With G0W0@r2SCAN, before the exciton, we obtain for TiSn2O4 (space group P42/mbc) a one-shot GW bandgap before subtracting the exciton binding energy of 2.47 eV.
With G0W0@r2SCAN, before the exciton, we obtain for CuPt-ordered In0.5Ga0.5P (space group R3m, No. 160) a one-shot GW bandgap before subtracting the exciton binding energy of 1.59 eV.